{"compound": "triclinic In4AlGaP2As4", "space_group": "P1", "method": "SevenNet-l3i5 (machine-learned potential)", "ΔEf [eV per atom]": -0.32}
{"compound": "tetragonal Ga3As2Sb", "space_group": "I-4m2", "method": "PBEsol", "ΔEf [eV per atom]": -0.22}
{"compound": "GaIn3Sb3As", "space_group": "Aem2", "method": "PET-OMat-S+D3(BJ) (machine-learned potential)", "ΔEf [eV per atom]": -0.07}
{"compound": "Hf3ZrN4", "space_group": "R-3m", "method": "PET-OMat-S (machine-learned potential)", "ΔEf [eV per atom]": -1.81}